Calculated properties

The recoil ejection of In from the surface of uncovered In0.5Ga0.5As(110) substrate (9.646 eV recoil of an In lying 0.71 Å below the topmost atom (3 In-As bonds to the surface) at 50° to the outward normal, random open azimuth, 1.46 nm² supercell, 0 K, one trajectory) was studied in r2SCAN molecular dynamics (remark: may be off, as the trajectory didn't conserve energy well), where its net upward shift of the indium atom 21.21 fs into the trajectory equals 0.54 Å, its net upward shift of the indium atom 40.77 fs into the trajectory equals 1.00 Å, its net upward shift of the indium atom 63.86 fs into the trajectory equals 1.51 Å, its net upward shift of the indium atom 87.7 fs into the trajectory equals 2.01 Å, its net upward shift of the indium atom 114.83 fs into the trajectory equals 2.55 Å and its net upward shift of the indium atom 139.7 fs into the trajectory equals 3.04 Å.